DFT results

Compound & Space group & Method & Ni–Ge nearest-neighbor distance [angstrom] & Ba–Ni nearest-neighbor distance [angstrom] \\
\hline
Ba$_2$Ni$_2$Ge & #166 & r²SCAN+rVV10 & 2.42 & 3.01 \\